Computed values

Crystal	Symmetry	Theory	Remark	Result	experiment
LiV2O5	Cmcm	r²SCAN+U	-	theoretical density 3.74 g/cm^3; formation energy ΔEcp relative to the most competing phases 68 meV atom⁻¹	-
SrCsI3	#63	rev-vdW-DF2	-	enthalpy of formation -1.7 eV/atom	-
MgBF4I	#138	DFT (PBEsol)	-	computed minimum direct band gap 3.95 eV	-
CrCs4SiP4	#23	r²SCAN+rVV10	the magnetic order is undecided	largest atomic magnetic moment 2.30 Bohr magnetons; volume magnetization μ0M 0.07 T; abs((N_↑ − N_↓)/(N_↑ + N_↓)) at EF 100 %; ferromagnetic stabilization energy relative to the lowest competing magnetic order 0.0 meV per magnetic atom	-
BaI2O6	#15	DFT (PBE)	-	theoretical density 4.55 g/cm^3; formation energy ΔEcp relative to the most competing phases -149 meV atom⁻¹; E_coh per atom 3.63 eV/atom	density = 5.23 g/cm³ (293 K)
Ruddlesden-Popper Co2Sr3O7	-	r2SCAN meta-GGA	-	theoretical density 5.67 g/cm^3; formation energy ΔEcp relative to the most competing phases 50 meV atom⁻¹; E_coh per atom 5.04 eV/atom; D(EF) 0.39 per eV per atom	-
K4Cd2SnAs4	I-42m	HSE06 hybrid DFT	-	computed minimum direct band gap 1.28 eV	-
BaHfF6	R-3	PBE0	-	enthalpy of formation -4.0 eV/atom	-
Pt4KGe	#63	r2SCAN meta-GGA	-	mean atomic volume 20 Å³/atom	-
PbI2O6	#15	DFT (PBE)	-	computed minimum direct band gap 3.36 eV	-
Lu2KPS2	#166	HSE06 hybrid DFT	-	computed electronic band gap 1.4 eV	-
monoclinic Yb2O3	-	r²SCAN+rVV10	-	theoretical density 10.20 g/cm^3; formation energy ΔEcp relative to the most competing phases 32 meV atom⁻¹; E_coh per atom 6.12 eV/atom	Yb2O3 (Ia-3): density = 9.215 g/cm³